According to PBEsol, Cr5W (space group C2/m) has a mean distance from the Cr site to its 14 nearest neighbours of 2.659 Å.
According to CAM-B3LYP, Zn2C3 (space group C2/m) (remark: doubtful) has a volume of 12 Å³ per atom.